Simulation summary

## 2H-AlN, Cr_Al, charge -1, spin 2, about C3v symmetry, nucleus: Al with 4 N at 1.86 to 1.91 Å, 3.08 Å from the atom with the most spin, mean of 3 alike
DD-PBE0 on HSE06 geometries results
quadrupole coupling eQVzz/h of ²⁷Al: -3.90 MHz
net spin on the atom (in its Voronoi cell): 0.010 electrons